Y₃TaO₇ (space group Cmcm), point defect Hf(Y) (8-fold site), 1 in 12
functional: MS1
remark: doubtful: it includes the strain energy of another functional's geometry
substitutional energy: 2.91 eV

Ga8PAs6Sb (space group Pm), Bi substituting for As (site 6 of 6), 1 in 12
functional: r²SCAN
substitutional energy: 1.28 eV

BaNbNiAs₂ (space group I-4m2), point defect Bi(As), 1 in 10
functional: optPBE-vdW
remark: doubtful: it includes the strain energy of another functional's geometry
substitutional energy: 1.56 eV

Al7P4As3 (space group C2), Sn substituting for P (site 2 of 2), 1 in 8
functional: HSE06
remark: doubtful: it includes the strain energy of another functional's geometry
substitutional energy: 3.21 eV

MgNi₂SbO₆ (space group R3), point defect Cd(Ni) (site 2 of 2), 1 in 8
functional: r²SCAN
remark: doubtful
substitutional energy: 0.39 eV

Sc₃Pd₂In₃ (space group P-62m), point defect Al(In), 1 in 9
functional: PBEsol
substitutional energy: 0.12 eV

theta-TaN (space group P-6m2), Ti substituting for Ta, 1 in 18
functional: HSE06
substitutional energy: -0.45 eV

α-germanium selenide (space group Pnma), point defect O(Se), 1 in 16
functional: rVV10
substitutional energy: -1.45 eV

SO₃ (sulfur trioxide) (space group P2₁/c), point defect Nb(S), 1 in 8
functional: HSE06+D3(BJ)
remark: doubtful: it includes the strain energy of another functional's geometry
substitutional energy: -2.47 eV

3R-copper aluminum oxide, point defect Ni(Al), 1 in 7
functional: r2SCAN-L
remark: doubtful: it includes the strain energy of another functional's geometry
substitutional energy: 5.29 eV

Mg₂Rh₅AlB₂ (space group P4/mbm), point defect N(B), 1 in 8
functional: HSE06
remark: doubtful: it includes the strain energy of another functional's geometry
substitutional energy: 3.01 eV

TaSn2S4Se2 (space group P-3m1), Pb substituting for Sn, 1 in 8
functional: PET-OMAD-S (machine-learned potential)
remark: doubtful: it includes the strain energy of another functional's geometry
substitutional energy: 1.30 eV

Zr2GaSb3 (space group P-4m2), Pb substituting for Ga, 1 in 4
functional: r²SCAN
substitutional energy: 1.05 eV

Ba₂InTe₄ (space group P2₁/m), point defect Y(Ba) (11-fold site), 1 in 8
functional: HSE06
remark: doubtful: the cells may differ in a second way, such as a distortion that only some of them made, so their differences needn't come from the stated change
substitutional energy: 1.03 eV

tetragonal SrHfO3 (space group I4/mcm), Ru substituting for Hf, 1 in 6
functional: r2SCAN+rVV10
remark: doubtful: it includes the strain energy of another functional's geometry
substitutional energy: 8.26 eV

PbSnS₂ (space group R3m), point defect N(S) (6-fold site), 1 in 14
functional: r2SCAN+rVV10
substitutional energy: 3.11 eV

Zr₃Pd₂Zn₇ (space group C2/m), point defect Y(Zr) (15-fold site), 1 in 9
functional: PBEsol
substitutional energy: -0.02 eV

HfZr₅P₆ (space group C2/m), point defect Ti(Zr) (site 3 of 3), 1 in 15
functional: AM05
remark: doubtful: it includes the strain energy of another functional's geometry
substitutional energy: 0.70 eV

PdIn (space group Pm-3m), point defect Sb(In), 1 in 16
functional: r2SCAN+rVV10
remark: doubtful
substitutional energy: 0.94 eV

ordered TiP₀.₅Sb₀.₅ (space group P6₃/mmc), point defect Sn(Sb), 1 in 8
functional: r²SCAN
substitutional energy: 0.84 eV

GeSiC (space group I-4m2), point defect Ga(Si), 1 in 10
functional: SCAN+rVV10
remark: doubtful: it includes the strain energy of another functional's geometry
substitutional energy: -0.38 eV

4Hc-tantalum diselenide (space group P6₃mc), point defect Ag(Ta) (site 1 of 2), 1 in 12
functional: r2SCAN+D3(BJ)
substitutional energy: 3.72 eV

InGa3PSb3 (space group P1), As substituting for Sb (next to 3 Ga and 1 In), 1 in 12
functional: HSE06
remark: doubtful: it includes the strain energy of another functional's geometry
substitutional energy: -0.48 eV

Ca₂Ga₂O₅ (space group Ima2), point defect S(O) (6-fold site), 1 in 20
functional: HSE06
substitutional energy: 3.89 eV